Calculated properties

two-quintuple-layer α-In₂Se₃ slab (tetrahedral sides away from the van der Waals gap) during interlayer slip from AbBcA-BaCcB to AbBcA-CbAaC, ε_biaxial = +1%, registry given bottom first, anions in caps by DFT-LDA (remark: not checked against measurements) -> FK-model line energy of a shear stacking boundary 0.743 eV/nm, line energy of a tensile domain wall in the Frenkel-Kontorova model 1.353 eV/nm, width of a tensile domain wall in the Frenkel–Kontorova model 5.41 nm
2L BN (parallel stacking, Ab Bc → Ab Ca sliding), ε_biaxial = -4%, registry given bottom first, anions in caps by rev-vdW-DF2 (remark: not checked against measurements; sensitive to the choice of valence shells) -> FK-model line energy of a shear stacking boundary 0.677 eV/nm, line energy of a tensile domain wall in the Frenkel-Kontorova model 1.168 eV/nm, width of a tensile domain wall in the Frenkel–Kontorova model 12.66 nm
parallel bilayer WS₂ on the sliding pathway with initial state AbA BcB and final state AbA CaC, out-of-plane pressure of 2 GPa, stacking labeled bottom to top, anions in uppercase by r2SCAN+rVV10 (remark: not checked against measurements) -> FK-model line energy of a shear stacking boundary 1.271 eV/nm, line energy of a tensile domain wall in the Frenkel-Kontorova model 2.038 eV/nm, width of a tensile domain wall in the Frenkel–Kontorova model 5.44 nm
antiparallel HfSe₂ homobilayer switching from AbC AcB to AbC BaC stacking by interlayer sliding, ε_biaxial = +4%, registry given bottom first, anions in caps by rev-vdW-DF2 (remark: not checked against measurements; sensitive to the choice of valence shells) -> FK-model line energy of a shear stacking boundary 0.618 eV/nm, line energy of a tensile domain wall in the Frenkel-Kontorova model 0.921 eV/nm, width of a tensile domain wall in the Frenkel–Kontorova model 6.40 nm
antiparallel PtS₂ homobilayer switching from AbC AcB to AbC BaC stacking by interlayer sliding, out-of-plane pressure of 2 GPa, stacking labeled bottom to top, anions in uppercase by rev-vdW-DF2 (remark: not checked against measurements; sensitive to the choice of valence shells) -> FK-model line energy of a shear stacking boundary 1.191 eV/nm, line energy of a tensile domain wall in the Frenkel-Kontorova model 1.979 eV/nm, width of a tensile domain wall in the Frenkel–Kontorova model 3.79 nm
antiparallel HfS₂ homobilayer switching from AbC AcB to AbC BaC stacking by interlayer sliding, stacking listed bottom to top, anions in uppercase by r2SCAN+rVV10 (remark: not checked against measurements) -> FK-model line energy of a shear stacking boundary 0.684 eV/nm, line energy of a tensile domain wall in the Frenkel-Kontorova model 1.066 eV/nm, width of a tensile domain wall in the Frenkel–Kontorova model 7.75 nm
antiparallel PtSe₂ homobilayer switching from AbC AcB to AbC BaC stacking by interlayer sliding, out-of-plane pressure of 1 GPa, stacking labeled bottom to top, anions in uppercase by optB86b-vdW (remark: not checked against measurements; sensitive to the choice of valence shells) -> FK-model line energy of a shear stacking boundary 1.061 eV/nm, line energy of a tensile domain wall in the Frenkel-Kontorova model 1.770 eV/nm, width of a tensile domain wall in the Frenkel–Kontorova model 3.88 nm
parallel bilayer MoS₂ on the sliding pathway with initial state AbA BcB and final state AbA CaC, ε_biaxial = -1%, registry given bottom first, anions in caps by r2SCAN+rVV10 (remark: not checked against measurements) -> FK-model line energy of a shear stacking boundary 0.934 eV/nm, line energy of a tensile domain wall in the Frenkel-Kontorova model 1.521 eV/nm, width of a tensile domain wall in the Frenkel–Kontorova model 6.99 nm
a parallel bilayer of InSe sliding from AbbA BccB to AbbA CaaC stacking, under a vertical pressure of 2 GPa, sites lettered from the bottom, anions in capitals by optB86b-vdW (remark: not checked against measurements; sensitive to the choice of valence shells) -> FK-model line energy of a shear stacking boundary 0.932 eV/nm, line energy of a tensile domain wall in the Frenkel-Kontorova model 1.546 eV/nm, width of a tensile domain wall in the Frenkel–Kontorova model 3.77 nm
antiparallel SnSe₂ homobilayer switching from AbC AcB to AbC BaC stacking by interlayer sliding, out-of-plane pressure of 2 GPa, stacking labeled bottom to top, anions in uppercase by rev-vdW-DF2 (remark: not checked against measurements; sensitive to the choice of valence shells) -> FK-model line energy of a shear stacking boundary 1.095 eV/nm, line energy of a tensile domain wall in the Frenkel-Kontorova model 1.773 eV/nm, width of a tensile domain wall in the Frenkel–Kontorova model 3.48 nm
an antiparallel bilayer of SnS2 sliding from AbC AcB to AbC BaC stacking, at +2% biaxial strain, sites lettered from the bottom, anions in capitals by optB86b-vdW (remark: not checked against measurements; sensitive to the choice of valence shells) -> FK-model line energy of a shear stacking boundary 0.758 eV/nm, line energy of a tensile domain wall in the Frenkel-Kontorova model 1.213 eV/nm, width of a tensile domain wall in the Frenkel–Kontorova model 5.02 nm
parallel bilayer MoSe₂ on the sliding pathway with initial state AbA BcB and final state AbA CaC, out-of-plane pressure of 1 GPa, stacking labeled bottom to top, anions in uppercase by r2SCAN+rVV10 (remark: not checked against measurements) -> FK-model line energy of a shear stacking boundary 1.030 eV/nm, line energy of a tensile domain wall in the Frenkel-Kontorova model 1.662 eV/nm, width of a tensile domain wall in the Frenkel–Kontorova model 5.51 nm
antiparallel ZrSe₂ homobilayer switching from AbC AcB to AbC BaC stacking by interlayer sliding, out-of-plane pressure of 2 GPa, stacking labeled bottom to top, anions in uppercase by optB86b-vdW (remark: not checked against measurements; sensitive to the choice of valence shells) -> FK-model line energy of a shear stacking boundary 0.850 eV/nm, line energy of a tensile domain wall in the Frenkel-Kontorova model 1.337 eV/nm, width of a tensile domain wall in the Frenkel–Kontorova model 4.96 nm